Calculated properties

stibnite (Sb2S3), substitutional Mo on the Sb site (MoSb), 4c Wyckoff site, 5 S neighbors, mean distance 2.70 Å; HSE; closest molybdenum–sulfur distance, charge state +3 2.20 angstrom; molybdenum displacement from the lattice site in the +3 charge state 0.28 angstrom; closest molybdenum–sulfur distance, charge state +2 2.22 angstrom; molybdenum displacement from the lattice site in the +2 charge state 0.25 angstrom; closest molybdenum–sulfur distance, charge state +1 2.40 angstrom; molybdenum displacement from the lattice site in the +1 charge state 0.34 angstrom